DFT results

With PBEsol on r2SCAN geometries, we obtain for W on the Pt site in Al2Pt (space group #225) (rich limits from the elemental reference phases or the onset of spontaneous vacancy formation, neglecting secondary compound phases) (remark: not checked against measurements) a solution energy (Pt-rich, W from bulk W) of 4.98 eV and a solution energy (Al-rich, W from bulk W) of 2.38 eV.
With r2SCAN+rVV10 on r2SCAN geometries, we obtain for an extra Sn atom in amorphous HfO2 (charge +4, Fermi level at mid-gap, mean over cells' lowest sites) (remark: not checked against measurements; a learned potential made the glass) a solution energy (against bulk Sn) of 1.73 eV and a solution energy (against a free Sn atom) of -1.66 eV.
With r2SCAN on r2SCAN+rVV10 geometries, we obtain for one N2 molecule in SiOₓ glass (x = 1.5, simulated as Si44O66) (lowest-energy site in one cell, centered 3.29 Å from the nearest atom of the pristine glass, shortest contact N–O 3.18 Å) (remark: not checked against measurements; the glass is a bond-switching model) a solution energy (from the free gas, negative if bound) of -0.10 eV.
Calculations on an extra La atom in amorphous GeO2 (charge +3, Fermi level at mid-gap, mean over cells' lowest sites) with r2SCAN (remark: not checked against measurements; a learned potential made the glass) yield a solution energy (against bulk La) of -5.59 eV and a solution energy (against a free La atom) of -9.52 eV.
Calculations on Ni on the Al site in AlOs (space group #221) (rich limits from the elemental reference phases or the onset of spontaneous vacancy formation, neglecting secondary compound phases) with PBEsol on r2SCAN geometries (remark: not checked against measurements) yield a solution energy (Os-rich, Ni from bulk Ni) of 0.68 eV and a solution energy (Al-rich, Ni from bulk Ni) of 1.39 eV.
With RPBE on r2SCAN geometries, we obtain for Mg at an interstitial site in HfB2 (space group #191) (remark: not checked against measurements; may not be converged with the cell's size; it pushes an atom of B off its site) a solution energy (against bulk Mg) of 10.89 eV.
Calculations on Co at an interstitial site in ZrC (space group #225) with PBEsol on r2SCAN geometries (remark: not checked against measurements) yield a solution energy (against bulk Co) of 5.09 eV.
Calculations on Pd on the N site in Nb4N3 (space group #139) (lowest of the nonequivalent sites, elemental-reference or zero-vacancy-energy bounds for the rich limits, equilibrium with other compounds disregarded) with r2SCAN (remark: not checked against measurements) yield a solution energy (Nb-rich, Pd from bulk Pd) of 4.32 eV and a solution energy (N-rich, Pd from bulk Pd) of 6.49 eV.
With RPBE on r2SCAN geometries, we obtain for Al on the B site in NbB2 (space group #191) (remark: not checked against measurements) a solution energy (against bulk Al and bulk B) of 3.65 eV.
With r2SCAN, we obtain for the bound P–vacancy pair, with the vacancy on the N site, in ZrN (space group #225) (P neighboring 6 Zr, incl. N vacancy formation, μ_P from P2(g), μ_N from pure N) (remark: not checked against measurements) a solution energy (without zero-point energy) of 2.37 eV and a solution energy (with zero-point energy) of 2.43 eV.
With DD-PBE0 on r2SCAN geometries, we obtain for interstitial Pt in amorphous InGaZnO4 (charge +3, Fermi level at the gap centre, ⟨lowest-energy site⟩ averaged over the simulation cells) (remark: not checked against measurements; a learned potential made the glass) a solution energy (against a free Pt atom) of -4.75 eV.
Calculations on Bi on the Ni site in NiSi2 (space group #225) (rich limits from the elemental reference phases or the onset of spontaneous vacancy formation, neglecting secondary compound phases) with r2SCAN (remark: not checked against measurements) yield a solution energy (Ni-rich, Bi from bulk Bi) of 7.12 eV and a solution energy (Si-rich, Bi from bulk Bi) of 6.78 eV.